Simulation summary

## CoBaNaH$_6$ [F-43m]
r²SCAN results
average volume per atom: 12.1 Å³/atom

## GaZnMg [Imm2]
PBEsol results
average volume per atom: 17.2 Å³/atom

## CsTa(PO4)2 [R-3]
r²SCAN results
average volume per atom: 16.6 Å³/atom

## KH2BrCl2 [Imm2]
r²SCAN+rVV10 results
average volume per atom: 23.9 Å³/atom